DFT-PBEsol gives A15 V3Al a density of electronic states g(E) within roughly 0.4 eV on either side of the Fermi level of 1.487 states/eV per atom.